{"compound": "RuCo2PtAl4", "space_group": "Cmmm", "method": "r2SCAN", "a-axis lattice constant [angstrom]": 5.796, "cell length b [angstrom]": 11.53, "cell length c [angstrom]": 2.996}
{"compound": "Pt5Ag", "space_group": "Cmmm", "system": "(1 0 0) facet, 7.9-Å-thick slab", "method": "PET-OMAD-S (machine-learned potential)", "γ_surf [J/m²]": 1.9}
{"compound": "ScNbGe", "space_group": "P4/nmm", "method": "r2SCAN+SOC", "E_form [eV atom⁻¹]": -0.7}
{"compound": "Ac2CoSnO6", "space_group": "C2/m", "system": "Al substitutional on Co, sublattice concentration 1/4", "method": "r2SCAN", "remark": "not the ground state", "computed max. energy gap near E_F [eV]": 0.714, "computed energy of the lowest unoccupied state relative to the highest occupied state [eV]": 0.000}
{"compound": "CuBC4N4", "space_group": "P-43m", "system": "Se substitutional on N, sublattice concentration 1/16", "method": "r2SCAN+D3(BJ)-ATM", "total spin magnetic moment of the cell [Bohr magnetons]": 1, "largest single-site spin moment (m_max) [Bohr magnetons]": 0.398}
{"compound": "BaIrAs2", "space_group": "Cmcm", "method": "SOGGA", "computed band-gap energy [eV]": 0.0}
{"compound": "La2FeAlO6", "space_group": "I4/m", "system": "(100) surface, 8.1 Å film", "method": "WC", "remark": "not the ground state", "electron affinity χ [eV]": 4.4}
{"compound": "NbNi2Al", "space_group": "P6_3/mmc", "system": "Ga substitutional on Al, sublattice concentration 1/8", "method": "OFR2", "remark": "doubtful: it includes the strain energy of another functional's geometry", "substitution energy E_sub [eV]": 0.3}
{"compound": "BaCu2Si", "space_group": "P63/mmc", "method": "MACE-MPA-0 (machine-learned potential)", "bulk modulus B_0 [GPa]": 51}
{"compound": "HfTiN2", "space_group": "I4_1/amd", "system": "neutral Hf vacancy, 32-atom supercell", "method": "PBEsol", "electronic density of states near the Fermi level (within about 0.4 eV) [states/eV per atom]": 0.366}
{"compound": "RhAu4", "space_group": "I4/m", "system": "(1 1 0) facet, 13.5-Å-thick slab", "method": "PBEsol", "work function Φ [eV]": 5.3}
{"compound": "CoPt2Cu4", "space_group": "Immm", "method": "EAM (force field)", "cell volume per atom [Å^3/atom]": 12}